DFT results

Ba1 Hf1 O7 Si2 in C2 | r2SCAN | energy of formation: -3.3 eV per atom
chromium rhodium germanide Cr$_3$Rh$_4$Ge in I4/mmm | r2SCAN | energy of formation: -0.3 eV per atom